r2SCAN+rVV10 run on BaSrSn₂Sb [Imm2] finished: EFG Vzz (Ba) = 6.03 ×10²¹ V/m², barium electric field gradient (EFG) asymmetry parameter = 0.27, magnitude of CQ(Ba) = 34.4 MHz, highest ν_NQR(Ba) = 17.4 MHz, EFG Vzz (Sr) = 4.54 ×10²¹ V/m², strontium electric field gradient (EFG) asymmetry parameter = 0.35
r2SCAN run on Ni₁₂Sn₃Te [P4/mmm] finished: average QTAIM atomic volume of Ni = 11.6 Å3, average QTAIM atomic volume of Sn = 14.8 Å3, average QTAIM atomic volume of Te = 17.5 Å3
r2SCAN+rVV10 run on K₃Tl₄I₈ [C2/m] finished: closest Tl–I contact distance = 3.23 Å, closest K–I contact distance = 3.46 Å
r2SCAN run on CeIrIn [P6̄2m] finished: In 5s orbital occupancy per atom = 1.1, In 5s-band center vs. EF (occupied states) = -5.84 eV, In 5p orbital occupancy per atom = 1.9, In 5p-band center vs. EF (occupied states) = -2.62 eV